{"compound": "regular (non-defect) O atom near the interface of an amorphous Al2O3 overlayer on SnO(001)", "system": "6.1 Å into the amorphous Al2O3 from interface 2, total charge +1, reaction: O-H → H on another O, sought towards the channel's middle", "method": "r2SCAN+rVV10 + transition-state theory with a kT/h prefactor", "remark": "one path at one site in one model; not checked against measurements", "decadic logarithm of the forward rate constant in 1/s, corrected for zero-point energy, at 125 °C": 10.9, "decadic logarithm of the forward rate constant in 1/s, corrected for zero-point energy, at 400 °C": 11.9, "log10 of the backward rate constant in s⁻¹, including ZPE correction, at 125 °C": 1.7, "log10 of the backward rate constant in s⁻¹, including ZPE correction, at 400 °C": 6.5}
{"compound": "a Ga dangling bond (backed by two As and one O) near the interface of Al2O3 on cation-terminated In0.5Ga0.5As(001)", "system": "0.5 Å into the In0.5Ga0.5As from interface 1, the upper cation-terminated (001) face of In0.5Ga0.5As against Al2O3, total charge 0, reaction: Ga-H + H2O → Ga-OH + H2", "method": "RPBE + transition-state theory with a kT/h prefactor", "remark": "one path at one site in one model; not checked against measurements", "decadic logarithm of the forward rate constant in 1/s, corrected for zero-point energy, at 125 °C": 0.5, "decadic logarithm of the forward rate constant in 1/s, corrected for zero-point energy, at 400 °C": 5.8}
{"compound": "vacant N site near the interface of Si3N4 on both polar faces of Al0.25Ga0.75N", "system": "1.8 Å into the amorphous Si3N4 from interface 2, the N face, (000-1), of Al0.25Ga0.75N against Si3N4, total charge +2, reaction: H in the N vacancy → the vacancy + H on a nearby anion", "method": "r2SCAN + transition-state theory with a kT/h prefactor", "remark": "one path at one site in one model; not checked against measurements", "decadic logarithm of the forward rate constant in 1/s, corrected for zero-point energy, at 125 °C": -24.9, "decadic logarithm of the forward rate constant in 1/s, corrected for zero-point energy, at 400 °C": -9.2, "log10 of the backward rate constant in s⁻¹, including ZPE correction, at 125 °C": -0.5, "log10 of the backward rate constant in s⁻¹, including ZPE correction, at 400 °C": 5.2}
{"compound": "Si₂Ge≡Ge• centre near the SiO2/relaxed Si0.5Ge0.5(001) interface", "system": "0.9 Å into the Si0.5Ge0.5 from interface 1, total charge 0, reaction: Ge-H + HF → Ge-F + H2", "method": "HISS + transition-state theory with a kT/h prefactor", "remark": "one path at one site in one model; not checked against measurements", "decadic logarithm of the forward rate constant in 1/s, corrected for zero-point energy, at 125 °C": -11.4, "decadic logarithm of the forward rate constant in 1/s, corrected for zero-point energy, at 400 °C": -1.3, "log10 of the backward rate constant in s⁻¹, including ZPE correction, at 125 °C": 0.1, "log10 of the backward rate constant in s⁻¹, including ZPE correction, at 400 °C": 5.6}